Computed values

tetragonal CrMo4V (P4/mmm, no. 123)
functional: r2SCAN
mean V Bader volume: 10.7 Å^3
mean Mo Bader volume: 16.2 Å^3
mean Cr Bader volume: 11.7 Å^3

trigonal ZrMn2LiSe6 (P-3m1, no. 164)
functional: r2SCAN+rVV10
magnetic moment: 0.7 μ_B/atom

orthorhombic Rh2Ni2La3Si4 (Immm, no. 71)
functional: r2SCAN
hyperbolic bandwidth: 0.00 eV
average interband dielectric loss factor ε″ over the 800–2500 nm band: 39

beta-ZnPd (P4/mmm, no. 123)
functional: r2SCAN
ΔE_f: -0.6 eV per atom

Sn3Se3S (P21/m)
functional: r2SCAN+rVV10
electronic density of states at the Fermi level N(E_F): 0.021 per eV per atom

C30H32N6NiO4P2S4 (P-1)
functional: r2SCAN+rVV10
V_zz at the Ni nucleus: 1.11 ×10²¹ V/m²
η_Q(Ni): 0.98
abs(C_Q) for Ni: 4.35 MHz
highest nuclear quadrupole resonance frequency of nickel: 2.50 MHz
V_zz at the P nucleus: 4.74 ×10²¹ V/m²
η_Q(P): 0.51

MgPuF6 (C2/m)
functional: r2SCAN+U
Mg–F nearest-neighbor distance: 1.98 Å
Pu–F nearest-neighbor distance: 2.16 Å

Sr2BiAlSe5 (Cmc21)
functional: r2SCAN+rVV10
electron effective mass along the a axis: 0.20 m₀
electron effective mass along c: 2.4 m₀
electron mass parallel to the b-axis: 4.1 m₀

monoclinic PbGeS3 (P21/c, no. 14)
functional: r2SCAN+rVV10
V_zz at the Pb nucleus: -15.7 ×10²¹ V/m²
η_Q(Pb): 0.54
V_zz at the Ge nucleus: 4.62 ×10²¹ V/m²
η_Q(Ge): 0.89
abs(C_Q) for Ge: 21.9 MHz
highest nuclear quadrupole resonance frequency of germanium: 3.41 MHz

monoclinic CmS2 (P21/c, no. 14)
functional: r2SCAN
V/N: 21 Å^3/atom

tetragonal Zn2Ni2Sr (I4/mmm, no. 139)
functional: r2SCAN
shortest Ni–Ni distance: 2.37 Å
Ni–Zn nearest-neighbor distance: 2.47 Å
Sr–Ni nearest-neighbor distance: 3.16 Å

SrPdGeO5 (C2/c)
functional: r2SCAN
mean net atomic charge of Sr from Bader analysis: 1.66 e
mean net atomic charge of Pd from Bader analysis: 1.56 e
mean net atomic charge of Ge from Bader analysis: 2.42 e
mean net atomic charge of O from Bader analysis: -1.13 e